compound, system, functional, result
aqueous [Y(C2H3O2)(OH)(H2O)5]⁺ ion, "distorted dodecahedral, singlet, ligand bound by 2 carboxyl O; ligand, in any protonation state: acetate", B3LYP-D4/C-PCM with no outer waters, internuclear distance between the most positively charged H and the O bonded to it 0.971 angstrom; zero-point energy (ZPE) 476.2 kJ/mol; number of atoms directly bonded to the yttrium atom 8
[Au(C3H4N2)2(H2O)2]3+ in water, "square planar, singlet, ligand bound by 2 ring N, protonated at ring N ×2; ligand, in any protonation state: imidazole", B3LYP-D4/C-PCM with no outer waters, internuclear distance between the most positively charged H and the O bonded to it 0.979 angstrom; zero-point energy (ZPE) 526.8 kJ/mol; number of atoms directly bonded to the gold atom 4
[Hf(C3H4O3)(OH)4]²⁻(aq), "distorted octahedral, singlet, ligand bound by 1 alcohol O and 1 carboxyl O; ligand, in any protonation state: L-lactate", B3LYP-D4/C-PCM with no outer waters, internuclear distance between the most positively charged H and the O bonded to it 0.967 angstrom; zero-point energy (ZPE) 313.2 kJ/mol; number of atoms directly bonded to the hafnium atom 6